PBEsol predicts that Ga2Cd3Sr [P6/mmm, hexagonal] has a ΔHf of -0.2 eV atom⁻¹.
TM gives Zr5In2Cd [I4/mmm] (remark: doubtful: it includes the strain energy of another functional's geometry) a ΔHf of -0.2 eV atom⁻¹.
RPA@r²SCAN gives AuTi4AsO2 [P-6m2, hexagonal] a ΔHf of -1.5 eV atom⁻¹.
HSE06+D3(BJ) gives C7H5NO5 [P-1, triclinic] (remark: doubtful: it includes the strain energy of another functional's geometry) a ΔHf of -0.4 eV atom⁻¹.